Calculated properties

GGA-PBEsol run on monoclinic HfVS4 (Pc) finished: V-site bond length averaged over the 7 nearest neighbours = 2.446 Å